r²SCAN run on monoclinic CsNbOF4 in C2, #5 finished: electronic permittivity by r2SCAN = 2.54
r²SCAN run on CsAg2VSe4 in Ama2 finished: electronic permittivity by r2SCAN = 5.92